[LAK on r2SCAN geometries] indium gallium oxide (amorphous, 1 In per 5 Ga), O atom (bonded to 3 Ga; 3.15 Å from the defect) at an O vacancy with two H 3.9 and 4.1 Å away (charge 0; as two H on metals; the missing O was bonded to 3 Ga; the metals nearest to the vacant site are Ga at 2.1 Å, Ga at 2.1 Å, Ga at 2.8 Å, Ga at 2.9 Å and Ga at 2.9 Å) (remark: such values missed their lab check; a learned potential made the glass; includes a lasting rearrangement of the glass): ¹⁷O quadrupole coupling constant (C_Q) = 4.67 MHz
[DFT-r2SCAN] amorphous multicomponent oxide with In, Ga and Zn cations in a mole ratio of 10:1:1, O atom (bonded to 3 In and 1 Zn; 2.78 Å from the defect) at an O vacancy (charge +2; the missing O was bonded to 2 In and 1 Zn; nearest metals Zn at 1.7 Å, In at 2.5 Å, In at 2.6 Å, In at 3.4 Å and In at 3.5 Å) (remark: such values missed their lab check; a learned potential made the glass): ¹⁷O quadrupole coupling constant (C_Q) = -2.97 MHz, asymmetry parameter of the nuclear quadrupole interaction = 0.19
[DFT-r2SCAN] amorphous In-Ga-Zn oxide (In:Ga:Zn = 5:1:6), O atom (neighbours Zn at 1.96 Å (which has 4 O), Zn at 2.02 Å (4 O), Zn at 2.08 Å (3 O), In at 2.26 Å (6 O); 2.35 Å from the defect) at an O vacancy (charge 0; the missing O was bonded to 4 Zn; nearest metals Zn at 1.6 Å, Zn at 1.6 Å, Zn at 1.7 Å, Zn at 2.1 Å and Ga at 3.5 Å) (remark: such values missed their lab check; a learned potential made the glass): ¹⁷O quadrupole coupling constant (C_Q) = -1.57 MHz, asymmetry parameter of the nuclear quadrupole interaction = 0.48
[DFT-r2SCAN] amorphous multicomponent oxide with In, Ga and Zn cations in a mole ratio of 1:2:1, O atom (bonded to 3 In and 1 Zn at 1.96 to 2.24 Å), defect-free, quenched sample 5 (remark: such values missed their lab check; a learned potential made the glass): ¹⁷O quadrupole coupling constant (C_Q) = -2.06 MHz, asymmetry parameter of the nuclear quadrupole interaction = 0.83
[LAK on r2SCAN geometries] amorphous Ga-Zn oxide (Ga:Zn = 2:1), O atom (bonded to 3 Ga and 1 Zn; to 2 Ga and 1 Zn without the defect; 3.95 Å from the defect) at an O vacancy (charge +2; the missing O was bonded to 2 Ga and 1 Zn; nearest metals Ga at 2.0 Å, Ga at 2.3 Å, Zn at 2.5 Å, Ga at 3.1 Å and Ga at 3.4 Å) (remark: such values missed their lab check; a learned potential made the glass; includes a lasting rearrangement of the glass; the sign means little, as η is near 1): ¹⁷O quadrupole coupling constant (C_Q) = -3.09 MHz
[HSE06 on r2SCAN geometries] amorphous multicomponent oxide with In, Ga and Zn cations in a mole ratio of 1:1:4, O atom (bonded to 1 Ga and 3 Zn; 3.67 Å from the defect) at an O vacancy with one H 4.2 Å away (charge -1; as H on metal; the missing O was bonded to 1 In and 3 Zn; the metals nearest to the vacant site are Ga at 1.5 Å, In at 1.8 Å, Zn at 2.5 Å, Zn at 2.6 Å and Zn at 3.3 Å) (remark: such values missed their lab check; a learned potential made the glass; metals trap two of the electrons, and in HSE06 such forms are almost never as stable as charge +1): ¹⁷O quadrupole coupling constant (C_Q) = 4.17 MHz
[DFT-r2SCAN] amorphous In-Zn oxide (In:Zn = 2:1), O atom (bonded to 3 In; 3.74 Å from the defect) at an O vacancy (charge 0; the missing O was bonded to 3 In; nearest metals In at 1.7 Å, In at 2.3 Å, In at 2.5 Å, In at 3.0 Å and In at 3.2 Å) (remark: such values missed their lab check; a learned potential made the glass; the structure isn't a minimum in HSE06): ¹⁷O quadrupole coupling constant (C_Q) = 5.74 MHz, asymmetry parameter of the nuclear quadrupole interaction = 0.32
[HSE06 on r2SCAN geometries] indium zinc oxide (amorphous, 1 In per 3 Zn), O atom (bonded to 4 Zn at 1.93 to 2.18 Å), defect-free, quenched sample 5 (remark: such values missed their lab check; a learned potential made the glass; the sign means little, as η is near 1): ¹⁷O quadrupole coupling constant (C_Q) = 2.84 MHz